Simulation summary

tungstenite (tungsten disulfide) [P6$_{3}$/mmc, #194]; r²SCAN+D4; calculated electronic band gap of an unsupported layer 1.96 eV
AsTe$_{2}$ [C2/m, #12]; r²SCAN+D4; calculated electronic band gap of an unsupported layer 0.64 eV